DFT results

VReSTe3 (No. 156) (at 1 GPa) was studied in r²SCAN+D3(BJ), where its lattice constant a equals 3.454 Å, its lattice constant c equals 12.84 Å, its density equals 8.159 g/cm³, its mean distance to the nearest neighbour equals 2.575 Å, its shortest distance from V to its first shell of neighbours equals 2.363 Å and its longest distance from V to its first shell of neighbours equals 2.363 Å.